When a single gas-phase pair of neutral Ga and Zr atoms (lowest electronic state found, classical scattering by the repulsive part of the potential, by centre-of-mass energy) is calculated with scalar-relativistic r2SCAN (remark: not checked against measurements), the diffusion cross section at 100 eV is 4.26 Å², the diffusion cross section at 300 eV is 2.61 Å², the diffusion cross section at 1000 eV is 1.42 Å² and the diffusion cross section at 3000 eV is 0.760 Å².

We ran scalar-relativistic CCSD(T) on a single gas-phase pair of neutral Ne and S atoms (lowest electronic state found, classical scattering by the repulsive part of the potential, by centre-of-mass energy) (remark: not checked against measurements) and found that its diffusion cross section at 100 eV is 2.22 Å², its diffusion cross section at 300 eV is 1.29 Å², its diffusion cross section at 1000 eV is 0.575 Å² and its diffusion cross section at 3000 eV is 0.228 Å².

When an isolated pair of neutral Cr and In atoms (lowest electronic state found, classical scattering by the repulsive part of the potential, by centre-of-mass energy) is calculated with scalar-relativistic ωB97M-V (remark: not checked against measurements), the diffusion cross section at 100 eV is 4.50 Å², the diffusion cross section at 300 eV is 2.69 Å², the diffusion cross section at 1000 eV is 1.42 Å² and the diffusion cross section at 3000 eV is 0.750 Å².

When a single gas-phase pair of neutral He and Al atoms (lowest electronic state found, classical scattering by the repulsive part of the potential, by centre-of-mass energy) is calculated with scalar-relativistic CCSD(T) (remark: not checked against measurements), the diffusion cross section at 100 eV is 1.11 Å², the diffusion cross section at 300 eV is 0.451 Å², the diffusion cross section at 1000 eV is 0.133 Å² and the diffusion cross section at 3000 eV is 0.0380 Å².

We ran scalar-relativistic MP2 on an isolated pair of neutral Kr and Pb atoms (lowest electronic state found, classical scattering by the repulsive part of the potential, by centre-of-mass energy) (remark: not checked against measurements) and found that its diffusion cross section at 100 eV is 5.64 Å², its diffusion cross section at 300 eV is 3.53 Å², its diffusion cross section at 1000 eV is 2.00 Å² and its diffusion cross section at 3000 eV is 1.09 Å².

We ran scalar-relativistic CCSD(T) on a single gas-phase pair of neutral Ar and Sb atoms (lowest electronic state found, classical scattering by the repulsive part of the potential, by centre-of-mass energy) (remark: not checked against measurements) and found that its diffusion cross section at 100 eV is 4.73 Å², its diffusion cross section at 300 eV is 2.76 Å², its diffusion cross section at 1000 eV is 1.40 Å² and its diffusion cross section at 3000 eV is 0.683 Å².

When an isolated pair of neutral Al and Zr atoms (lowest electronic state found, classical scattering by the repulsive part of the potential, by centre-of-mass energy) is calculated with scalar-relativistic r2SCAN (remark: not checked against measurements), the diffusion cross section at 100 eV is 3.84 Å², the diffusion cross section at 300 eV is 2.17 Å², the diffusion cross section at 1000 eV is 1.04 Å² and the diffusion cross section at 3000 eV is 0.488 Å².

We ran scalar-relativistic CCSD(T) on a single gas-phase pair of neutral Si and Sb atoms (lowest electronic state found, classical scattering by the repulsive part of the potential, by centre-of-mass energy) (remark: not checked against measurements) and found that its diffusion cross section at 100 eV is 4.02 Å², its diffusion cross section at 300 eV is 2.40 Å² and its diffusion cross section at 1000 eV is 1.25 Å².